{"compound": "decomposition of SiH3CH3* to CH3* + SiH3* on t-MoSi2(112) with Si termination and a precoverage of 9.7 CO/nm²", "system": "supercell area of 1.24 nm²", "method": "optB88-vdW//rev-vdW-DF2", "remark": "the same calculation in rev-vdW-DF2 missed its lab check on clean surfaces' barriers; the layer has a lower arrangement that the search missed; the barrier may be too high, as the path starts above the reactants' lowest state; the surface itself rearranges; counts from the reactant's rearranged layer; the top may be too high, as its layer is in a higher form than the reactant's; may include a further rebuilding of the surface; the clean surface was searched harder than the layer; only an estimate, as no saddle converged", "ΔΔE_TS (covered − clean, each vs. gas phase) [eV]": 0.88}
{"compound": "BN", "system": "PKA on the N sublattice, hexagonal BN structure, atom with 3 B neighbours, 192 atoms at 0 K, lattice from r2SCAN+rVV10, recoil direction [1 -0.55 -0.45 -0.43] (45° from a bond), passing 0.6 Å from the N atom 5.0 Å along the path", "method": "r2SCAN molecular dynamics", "remark": "not checked against measurements", "threshold displacement energy for any permanent damage [eV]": 23.7, "threshold displacement energy for Frenkel pair formation (not necessarily involving the struck atom) [eV]": 23.7}
{"compound": "Si on Hf's site near the interface of HfO2 on Si(001)", "system": "in a-HfO2 at a distance of 3.5 Å from interface 1, where the upper Si(001) surface meets HfO2, at a position bonded to 8 O", "method": "TASK", "remark": "one site in one model; shallow levels aren't counted", "thermodynamically stable charge state across the entire band gap of Si [e]": 0.00}
{"compound": "HfF4(-111) facet", "system": "ligand transfer F* + HCl → Cl* + HF, which hands Cl to a top Hf atom (originally bonded to 6 F), 1.78 nm² supercell", "method": "RPBE//r2SCAN+rVV10", "remark": "r2SCAN+rVV10 missed its lab check on barriers; a more strongly bound state lies off this path; the barrier may be largely the molecule's release from another site", "overall barrier height with desorption, max(E_j − E_i) for state j after state i [eV]": 0.47}
{"compound": "the reaction cyclo[C(CH3)(Si)CHCHCHCH]* → (MeCp)* + Si* on Si-terminated HfSi(210) (axes b < c < a)", "method": "r2SCAN+rVV10//rev-vdW-DF2", "remark": "not checked against measurements", "surface reaction energy ΔE, each adsorbate in its own cell [eV]": -0.99}
{"compound": "clean Si(001)-2×1", "system": "band of the Ge-H stretch of GeH3 bonded to Si (the lower in wavenumber of 2 such; one mode per cell) at the reacting site after the step GeH4(g) → GeH3* + H* (at the two atoms of one dimer (bare Si and bare Sn)), 2.4 nm² cell", "method": "DFT (PBEsol)", "remark": "not checked against measurements; the product may have lower forms; rough, from few k-points", "I_IR per cell (in-plane, x + y) [km/mol]": 96}
{"compound": "Si diffusion along the Σ5 (001) twist grain boundary in fcc Al", "method": "RPBE", "remark": "the same calculation in r2SCAN missed its lab check", "activation energy for diffusion along [310] (including any defect formation energy) [eV]": 0.81, "activation energy for diffusion along [-130] (including any defect formation energy) [eV]": 0.71, "minimum activation energy over directions, referenced to bulk diffusion [eV]": -0.40, "difference between grain-boundary and bulk activation energies plus segregation energy (lowest-barrier direction) [eV]": -0.60}
{"compound": "4H-SiC", "space_group": "P63mc", "system": "B on Si's site next to vanadium (V, which isn't a vacancy) on Si's site, 4H polytype, charge 0, on the Si site with 4 C at 1.89 to 1.90 Å and the Si site with 4 C at 1.88 to 1.89 Å", "method": "DFT (r2SCAN)", "net atomic charge from Bader analysis for one Si atom 3.8 Å from the center of the defect [e]": 2.72, "mean Bader charge on 2 Si atoms at 4.0 Å from the defect centre [e]": 2.71, "mean Bader charge on 2 Si atoms at 4.1 Å from the defect centre [e]": 2.73, "mean Bader charge on 2 Si atoms at 4.3 Å from the defect centre [e]": 2.72, "net atomic charge from Bader analysis for one Si atom 4.7 Å from the center of the defect [e]": 2.72}
{"compound": "cubic CdS", "space_group": "F-43m, no. 216", "system": "under [100] uniaxial tensile stress", "method": "DFT (r2SCAN)", "smallest Christoffel matrix eigenvalue ρv² over all directions at 20% tensile strain [GPa]": 0.6}
{"compound": "free-standing (001) slab of polar orthorhombic (Pca21) Hf0.5Zr0.5O2 with 8 cation layers", "system": "polar c axis, alternating Hf/Zr layers, bare surfaces named for the polarization before relaxation", "method": "r2SCAN+rVV10", "remark": "not checked against measurements; the film left that phase as it relaxed, and what it became depends on the search", "average bond length of 4-fold coordinated O at the negative polar surface [Å]": 2.24, "mean net atomic charge from Bader analysis for oxygen bonded to 4 cations on the face at the negative end of the polarisation [e]": -1.37}
{"compound": "HfO2(-111) (monoclinic, hydroxylated, terminal OH 2.3/nm², bridging OH 2.3/nm²)", "system": "band of the O-H stretch of OH bonded to Hf (one mode per cell) at the reacting site before the step O-H* + ZrCl4 → O-ZrCl3* + HCl, 1.3 nm² surface cell", "method": "DFT (PBEsol)", "remark": "such values missed their lab check in r2SCAN+rVV10", "harmonic frequency ω [cm⁻¹]": 3703}
{"compound": "GaN", "system": "defect pair of gallium-site magnesium and gallium-site manganese, charge -1, spin 2, about Cs symmetry, nucleus: Mn with 4 N at 1.89 to 2.02 Å, part of the defect and with the most spin", "method": "r2SCAN on HSE06 geometries", "remark": "transition-metal guests' couplings missed their lab check; the orbital term is left out, and may be large", "⁵⁵Mn isotropic hyperfine coupling constant [MHz]": -72.8, "dipolar part T of the ⁵⁵Mn hyperfine interaction (A∥ = a_iso + 2T) [MHz]": -20.4}
{"compound": "am-SiO2 with a surface F concentration of 4.1 at./nm²", "system": "C atom (bonded to 2 H and 2 C; C-C 1.52 to 1.53 Å) of intact adsorbed BuPO3H2, adsorbate coverage of 0.69 per nm²", "method": "r2SCAN on r2SCAN+rVV10 geometries", "remark": "one small patch, and a learned potential made the glass; the surface is metastable, as it has a lower form", "initial-state Bader charge of C (no core hole) [e]": 0.07, "final-state Bader charge of C, including the core-hole charge [e]": -1.04, "adsorbate Bader electron gain in the core-hole state (overstates charge transfer)": 0.06}
{"compound": "the gas-phase ligand exchange RuCl4 + GeH4 → RuHCl3 + GeH3Cl", "method": "ωB97X-D3(BJ)", "remark": "a ground state's spin is unsure", "ΔS_r(T = 298 K, P = 1 bar) [J/(mol K)]": 24.0, "ΔZPE of reaction [kJ/mol]": 4.5}
{"compound": "pristine (010) facet of β-phase Ga2O3", "system": "C atom (bonded to H, N and C; one of 2 alike) of intact adsorbed pyridine, adsorbate coverage of 0.73 per nm²", "method": "PBEsol ΔSCF on r2SCAN+rVV10 geometries", "remark": "its lab check passed, but had no case like this; the surface is metastable, as it has a lower form", "C 1s core ionization energy (relative to the vacuum level of the surface with no adsorbate, calibrated using one experimental peak) [eV]": 292.14}
{"compound": "amorphous In-Zn oxide (In:Zn = 1:3)", "system": "O atom (bonded to 1 In and 4 Zn; 3.11 Å from the defect) at an O vacancy with one H 3.9 Å away (charge -1; as H on metal; the missing O was bonded to 1 In and 3 Zn; the metals nearest to the vacant site are Zn at 1.5 Å, Zn at 1.7 Å, Zn at 1.8 Å, Zn at 2.6 Å and Zn at 2.9 Å)", "method": "HSE06 on r2SCAN geometries", "remark": "such values missed their lab check; a learned potential made the glass; metals trap two of the electrons, and in HSE06 such forms are almost never as stable as charge +1", "C_Q (e²qQ/h) of ¹⁷O [MHz]": 2.06}